First-principles data

- Pd2Ag2Al in I4/mmm: PBEsol enthalpy of formation -0.49 eV/atom
- Ti<sub>3</sub>As<sub>4</sub> in Pnma, No. 62: PET-OMat-S (machine-learned potential) enthalpy of formation -0.63 eV/atom
- Zr2Co2Cu in Immm: HSE06 enthalpy of formation 0.02 eV/atom
- ZnMoBa<sub>2</sub>N in P4/mmm, No. 123: BEEF-vdW enthalpy of formation -0.13 eV/atom
- Zr2SSeTe2 in P3m1: LDA enthalpy of formation -1.20 eV/atom
- MnCo2Al4 in R-3m: MACE-MPA-0 (machine-learned potential) (remark: not the ground state) enthalpy of formation -0.46 eV/atom
- ZnTiSi in Cmcm, No. 63: PET-OMAD-S (machine-learned potential) enthalpy of formation -0.43 eV/atom
- PbCs<sub>2</sub>Br<sub>2</sub>ClI in I4mm, No. 107: r2SCAN+rVV10 (remark: doubtful: it includes the strain energy of another functional's geometry) enthalpy of formation -1.76 eV/atom
- RhCa<sub>2</sub>Si in Amm2, No. 38: PBEsol enthalpy of formation -0.57 eV/atom
- GaLiTe<sub>2</sub> in P3m1, No. 156: revTPSS (remark: doubtful: it includes the strain energy of another functional's geometry) enthalpy of formation -0.30 eV/atom
- Al<sub>2</sub>ZnPt<sub>5</sub> in Cmmm, No. 65: HSE06 (remark: doubtful: it includes the strain energy of another functional's geometry) enthalpy of formation -0.96 eV/atom
- Pd<sub>4</sub>Ti in I4/m, No. 87: r²SCAN enthalpy of formation -0.49 eV/atom
- cubic perovskite SrSiO<sub>3</sub>: MACE-MPA-0 (machine-learned potential) enthalpy of formation -2.87 eV/atom; vs experimental value: SrSiO3 (C2/c): formation enthalpy -1633.9 kJ/mol (298 K)
- Ni<sub>2</sub>AlFe<sub>3</sub> in P3m1, No. 156: r2SCAN+rVV10 enthalpy of formation 0.00 eV/atom
- SnLi<sub>2</sub>O<sub>3</sub> in C2/c, No. 15: PBEsol enthalpy of formation -1.88 eV/atom
- Ti5Zr in P-62m: SCAN+rVV10 (remark: doubtful: it includes the strain energy of another functional's geometry) enthalpy of formation 0.03 eV/atom
- TeO<sub>2</sub> in Aea2, No. 41: r2SCAN+D3(BJ) (remark: doubtful) enthalpy of formation -0.76 eV/atom; vs experimental value: TeO2 (P41212): formation enthalpy -1.115 eV/atom (298 K)
- Ni<sub>2</sub>V<sub>3</sub> in I4/mmm, No. 139: r²SCAN enthalpy of formation -0.16 eV/atom
- SnInPd in P4<sub>2</sub>/mmc, No. 131: PET-MAD-S 1.6 (machine-learned potential) enthalpy of formation -0.45 eV/atom
- Pt<sub>4</sub>Ti<sub>4</sub>Ge<sub>3</sub>Si in Pmm2, No. 25: WC (remark: doubtful: it includes the strain energy of another functional's geometry) enthalpy of formation -0.89 eV/atom
- InAgCu<sub>4</sub> in Cmmm, No. 65: MACE-MPA-0 (machine-learned potential) enthalpy of formation 0.04 eV/atom
- Zn<sub>2</sub>HgSeTe<sub>2</sub> in P3m1, No. 156: r²SCAN enthalpy of formation -0.47 eV/atom
- SnIn<sub>7</sub>Ni<sub>4</sub> in P-43m, No. 215: HSE06 enthalpy of formation -0.21 eV/atom
- Ag<sub>2</sub>TeBr<sub>6</sub> in R-3, No. 148: PET-MAD-S 1.6+D3(BJ) (machine-learned potential) enthalpy of formation -0.61 eV/atom
- Cu2AgB in R3m: PET-OMat-S (machine-learned potential) enthalpy of formation 0.40 eV/atom
- In<sub>2</sub>Au<sub>2</sub>ZrScMg<sub>2</sub> in P-4m2, No. 115: PBEsol enthalpy of formation -0.47 eV/atom
- chalcopyrite GaInP<sub>2</sub> in I-42d, No. 122: MS2 (remark: doubtful: it includes the strain energy of another functional's geometry) enthalpy of formation -0.32 eV/atom
- AlSi<sub>3</sub>C<sub>3</sub>N in Pm, No. 6: r²SCAN enthalpy of formation -0.64 eV/atom
- Ca<sub>4</sub>Po<sub>3</sub>Te in Pm-3m, No. 221: PET-MAD-S 1.6 (machine-learned potential) enthalpy of formation -1.70 eV/atom
- AlRbTe<sub>2</sub> in I4/mcm, No. 140: SG4 enthalpy of formation -0.70 eV/atom
- La6TeS12 in R-3: HSE06 enthalpy of formation -1.84 eV/atom
- ScSbSe<sub>3</sub> in P2<sub>1</sub>/m, No. 11: r²SCAN (remark: doubtful: it includes the strain energy of another functional's geometry) enthalpy of formation -1.11 eV/atom